{"compound": "Nb3Mn2KO10", "space_group": "P4/mmm", "method": "PBE+U", "cell parameter a [Å]": 3.947, "c lattice constant [Å]": 15.10}
{"compound": "Ga3InTeSe3", "space_group": "P3m1", "method": "PBE+D3", "remark": "doubtful: it includes the strain energy of another functional's geometry", "formation energy from the elements [eV/atom]": -0.5}